formula, system, method, remark, result
Al(CH₂CHCH₂)(CH₃)₂ on the Al/Ir-terminated (110) surface of IrAl, -, rev-vdW-DF2, "some starts fell apart, so it may be short-lived", shortest adsorbate-to-substrate Al–Ir bond distance 2.48 angstrom; minimum Al(ads)-Al(surf) bond distance 2.70 angstrom; shortest adsorbate-to-substrate C–Ir bond distance 2.20 angstrom; length of the longest Al-C bond within the adsorbed species 2.47 angstrom; max. C-C bond length (adsorbate) 1.51 angstrom
AlMeCl2 adsorbed on bare Ir(111), 0.98 intact molecules per nm², rev-vdW-DF2, -, shortest Al(adsorbate)-Ir(surface) bond length 2.45 angstrom